{"compound": "amorphous In-Ga-Zn oxide (In:Ga:Zn = 2:1:2)", "system": "O atom (neighbours Zn at 2.04 Å (which has 5 O), Zn at 2.04 Å (5 O), In at 2.11 Å (5 O), In at 2.13 Å (6 O)), defect-free, quenched sample 5, 1 eV broadening, energy scale calibrated to ZnO's measured peak", "method": "LAK with a full core hole on r²SCAN geometries", "remark": "not checked against measurements; a learned potential made the glass", "peak cross-section of the O K-edge absorption (1st of 4 peaks) [Mb]": 0.87, "peak cross-section of the O K-edge absorption (2nd of 4 peaks) [Mb]": 1.13, "peak cross-section of the O K-edge absorption (3rd of 4 peaks) [Mb]": 0.59, "peak cross-section of the O K-edge absorption (4th of 4 peaks) [Mb]": 0.42}
{"compound": "amorphous InGaO_x (In/Ga = 2/1)", "system": "O atom (neighbours Ga at 1.99 Å (which has 4 O), In at 2.16 Å (5 O), In at 2.20 Å (5 O), In at 2.28 Å (4 O); 3.99 Å from the defect) at an O vacancy (charge 0; the missing O was bonded to 3 In; nearest metals In at 1.7 Å, In at 2.0 Å, In at 2.2 Å, In at 3.2 Å and In at 3.3 Å), 1 eV broadening, energy scale calibrated to ZnO's measured peak", "method": "LAK with a full core hole on r²SCAN geometries", "remark": "not checked against measurements; a learned potential made the glass", "peak cross-section of the O K-edge absorption (1st of 2 peaks) [Mb]": 1.02, "peak cross-section of the O K-edge absorption (2nd of 2 peaks) [Mb]": 0.52}
{"compound": "amorphous In-Ga oxide (In:Ga = 1:2)", "system": "O atom (neighbours Ga at 1.85 Å (which has 4 O), Ga at 1.92 Å (4 O), Ga at 1.94 Å (5 O)), defect-free, quenched sample 6, 1 eV broadening, energy scale calibrated to ZnO's measured peak", "method": "r²SCAN with a full core hole", "remark": "not checked against measurements; a learned potential made the glass", "peak cross-section of the O K-edge absorption (1st of 4 peaks) [Mb]": 1.08, "peak cross-section of the O K-edge absorption (2nd of 4 peaks) [Mb]": 1.16, "peak cross-section of the O K-edge absorption (3rd of 4 peaks) [Mb]": 0.61, "peak cross-section of the O K-edge absorption (4th of 4 peaks) [Mb]": 0.43}
{"compound": "amorphous GaZnO_x (Ga/Zn = 2/1)", "system": "O atom (neighbours Ga at 1.86 Å (which has 4 O), Zn at 1.99 Å (4 O), Zn at 2.00 Å (4 O), Zn at 2.09 Å (4 O)), defect-free, quenched sample 1, 1 eV broadening, energy scale calibrated to ZnO's measured peak", "method": "r²SCAN with half a core hole", "remark": "not checked against measurements; a learned potential made the glass", "peak cross-section of the O K-edge absorption (1st of 3 peaks) [Mb]": 1.25, "peak cross-section of the O K-edge absorption (2nd of 3 peaks) [Mb]": 1.24, "peak cross-section of the O K-edge absorption (3rd of 3 peaks) [Mb]": 0.46}
{"compound": "amorphous InZnO_x (In/Zn = 2/1)", "system": "O atom (neighbours Zn at 1.90 Å (which has 4 O), In at 2.05 Å (5 O), In at 2.13 Å (5 O), Zn at 2.46 Å (5 O)), defect-free, quenched sample 8, 1 eV broadening, energy scale calibrated to ZnO's measured peak", "method": "r²SCAN with a full core hole", "remark": "not checked against measurements; a learned potential made the glass", "peak cross-section of the O K-edge absorption (1st of 3 peaks) [Mb]": 0.81, "peak cross-section of the O K-edge absorption (2nd of 3 peaks) [Mb]": 0.86, "peak cross-section of the O K-edge absorption (3rd of 3 peaks) [Mb]": 0.63}
{"compound": "low-density amorphous InGaZnO₄ (5.53 g/cm³)", "system": "O atom (of a hydroxyl; neighbours In at 2.13 Å (which has 6 O), In at 2.13 Å (5 O); H at 0.972 Å; 0.97 Å from the defect) at interstitial H (charge +1; as a hydroxyl; nearest metals In at 2.6 Å, In at 2.7 Å, Zn at 2.8 Å, Zn at 3.0 Å and In at 3.1 Å), 1 eV broadening, energy scale calibrated to ZnO's measured peak", "method": "r²SCAN with a full core hole", "remark": "not checked against measurements; a learned potential made the glass", "peak cross-section of the O K-edge absorption (1st of 2 peaks) [Mb]": 1.69, "peak cross-section of the O K-edge absorption (2nd of 2 peaks) [Mb]": 0.88}
{"compound": "amorphous InGaO_x (In/Ga = 1/5)", "system": "O atom (neighbours Ga at 1.87 Å (which has 4 O), Ga at 1.88 Å (4 O), Ga at 1.97 Å (4 O); 1.99 Å from the defect) at an O vacancy (charge +2; the missing O was bonded to 1 In and 2 Ga; nearest metals Ga at 2.1 Å, Ga at 2.3 Å, In at 2.4 Å, Ga at 3.1 Å and Ga at 3.2 Å), 1 eV broadening, energy scale calibrated to ZnO's measured peak", "method": "r²SCAN with half a core hole", "remark": "not checked against measurements; a learned potential made the glass; includes a lasting rearrangement of the glass", "peak cross-section of the O K-edge absorption (1st of 2 peaks) [Mb]": 1.46, "peak cross-section of the O K-edge absorption (2nd of 2 peaks) [Mb]": 0.95}
{"compound": "amorphous In-Ga-Zn oxide (In:Ga:Zn = 3:1:2)", "system": "O atom (neighbours Ga at 1.84 Å (which has 4 O), Zn at 1.95 Å (4 O), Ga at 1.96 Å (5 O); 2.96 Å from the defect) at an O vacancy (charge 0; the missing O was bonded to 1 In, 1 Ga and 2 Zn; nearest metals In at 1.4 Å, Zn at 1.8 Å, Zn at 2.6 Å, Ga at 3.0 Å and Ga at 3.6 Å), 1 eV broadening, energy scale calibrated to ZnO's measured peak", "method": "r²SCAN with half a core hole", "remark": "not checked against measurements; a learned potential made the glass", "peak cross-section of the O K-edge absorption (the only peak) [Mb]": 1.38}
{"compound": "amorphous Ga-Zn oxide (Ga:Zn = 5:1)", "system": "O atom (of a hydroxyl; neighbours Ga at 1.90 Å (which has 4 O), Ga at 2.04 Å (5 O); H at 0.982 Å; 0.98 Å from the defect) at interstitial H (charge +1; as a hydroxyl; nearest metals Ga at 2.3 Å, Ga at 2.4 Å, Ga at 2.6 Å, Zn at 2.6 Å and Ga at 3.1 Å), 1 eV broadening, energy scale calibrated to ZnO's measured peak", "method": "r²SCAN with half a core hole", "remark": "not checked against measurements; a learned potential made the glass", "peak cross-section of the O K-edge absorption (1st of 3 peaks) [Mb]": 1.36, "peak cross-section of the O K-edge absorption (2nd of 3 peaks) [Mb]": 0.84, "peak cross-section of the O K-edge absorption (3rd of 3 peaks) [Mb]": 0.56}
{"compound": "amorphous In-Ga-Zn-O (In:Ga:Zn = 1:3:2)", "system": "O atom (neighbours Ga at 1.83 Å (which has 4 O), Ga at 1.88 Å (4 O), Zn at 2.03 Å (4 O)), defect-free, quenched sample 6, 1 eV broadening, energy scale calibrated to ZnO's measured peak", "method": "r²SCAN with half a core hole", "remark": "not checked against measurements; a learned potential made the glass", "peak cross-section of the O K-edge absorption (1st of 2 peaks) [Mb]": 1.03, "peak cross-section of the O K-edge absorption (2nd of 2 peaks) [Mb]": 1.61}
{"compound": "amorphous In-Ga-Zn oxide (In:Ga:Zn = 10:1:1)", "system": "O atom (neighbours In at 2.05 Å (which has 5 O), In at 2.09 Å (6 O), In at 2.10 Å (4 O); 2.18 Å from the defect) at an O vacancy (charge +2; the missing O was bonded to 4 In; nearest metals In at 2.2 Å, In at 2.4 Å, In at 2.7 Å, In at 2.8 Å and In at 3.5 Å), 1 eV broadening, energy scale calibrated to ZnO's measured peak", "method": "LAK with a full core hole on r²SCAN geometries", "remark": "not checked against measurements; a learned potential made the glass", "peak cross-section of the O K-edge absorption (1st of 5 peaks) [Mb]": 0.94, "peak cross-section of the O K-edge absorption (2nd of 5 peaks) [Mb]": 0.51, "peak cross-section of the O K-edge absorption (3rd of 5 peaks) [Mb]": 0.61, "peak cross-section of the O K-edge absorption (4th of 5 peaks) [Mb]": 0.51, "peak cross-section of the O K-edge absorption (5th of 5 peaks) [Mb]": 0.49}
{"compound": "amorphous InZnO_x (In/Zn = 1/5)", "system": "O atom (neighbours Zn at 1.96 Å (which has 4 O), Zn at 2.01 Å (4 O), Zn at 2.04 Å (4 O), In at 2.17 Å (3 O); 2.91 Å from the defect) at an O vacancy (charge 0; the missing O was bonded to 2 In and 2 Zn; nearest metals In at 1.7 Å, Zn at 1.9 Å, Zn at 2.1 Å, In at 2.9 Å and Zn at 3.2 Å), 1 eV broadening, energy scale calibrated to ZnO's measured peak", "method": "r²SCAN with a full core hole", "remark": "not checked against measurements; a learned potential made the glass; it may ionize in a larger cell", "peak cross-section of the O K-edge absorption (1st of 3 peaks) [Mb]": 0.95, "peak cross-section of the O K-edge absorption (2nd of 3 peaks) [Mb]": 1.12, "peak cross-section of the O K-edge absorption (3rd of 3 peaks) [Mb]": 0.43}
{"compound": "amorphous GaZnO_x (Ga/Zn = 1/5)", "system": "O atom (neighbours Zn at 1.96 Å (which has 4 O), Zn at 1.97 Å (4 O), Zn at 1.97 Å (4 O), Zn at 2.00 Å (4 O)), defect-free, quenched sample 7, rearranged to a lower form, 1 eV broadening, energy scale calibrated to ZnO's measured peak", "method": "LAK with a full core hole on r²SCAN geometries", "remark": "not checked against measurements; a learned potential made the glass", "peak cross-section of the O K-edge absorption (1st of 3 peaks) [Mb]": 0.95, "peak cross-section of the O K-edge absorption (2nd of 3 peaks) [Mb]": 0.95, "peak cross-section of the O K-edge absorption (3rd of 3 peaks) [Mb]": 0.53}
{"compound": "amorphous In-Ga-Zn-O (In:Ga:Zn = 2:3:1)", "system": "O atom (neighbours Ga at 1.86 Å (which has 4 O), In at 2.05 Å (5 O), Ga at 2.23 Å (5 O)), defect-free, quenched sample 6, 1 eV broadening, energy scale calibrated to ZnO's measured peak", "method": "r²SCAN with half a core hole", "remark": "not checked against measurements; a learned potential made the glass", "peak cross-section of the O K-edge absorption (1st of 3 peaks) [Mb]": 1.03, "peak cross-section of the O K-edge absorption (2nd of 3 peaks) [Mb]": 1.03, "peak cross-section of the O K-edge absorption (3rd of 3 peaks) [Mb]": 0.41}
{"compound": "amorphous In-Ga-Zn-O (In:Ga:Zn = 1:2:1)", "system": "O atom (neighbours Ga at 1.83 Å (which has 5 O), Ga at 1.89 Å (5 O), In at 2.24 Å (6 O)), defect-free, quenched sample 8, 1 eV broadening, energy scale calibrated to ZnO's measured peak", "method": "r²SCAN with half a core hole", "remark": "not checked against measurements; a learned potential made the glass", "peak cross-section of the O K-edge absorption (1st of 2 peaks) [Mb]": 0.85, "peak cross-section of the O K-edge absorption (2nd of 2 peaks) [Mb]": 1.21}
{"compound": "amorphous In-Ga-Zn-O (In:Ga:Zn = 2:1:3)", "system": "O atom (of a hydroxyl; neighbours In at 2.20 Å (which has 5 O), Zn at 2.26 Å (5 O), In at 2.40 Å (6 O); H at 1.005 Å; 1.0 Å from the defect) at interstitial H (charge +1; as a hydroxyl; nearest metals In at 2.5 Å, In at 2.6 Å, Ga at 2.6 Å, Zn at 2.7 Å and In at 2.7 Å), 1 eV broadening, energy scale calibrated to ZnO's measured peak", "method": "r²SCAN with a full core hole", "remark": "not checked against measurements; a learned potential made the glass", "peak cross-section of the O K-edge absorption (1st of 2 peaks) [Mb]": 0.78, "peak cross-section of the O K-edge absorption (2nd of 2 peaks) [Mb]": 1.50}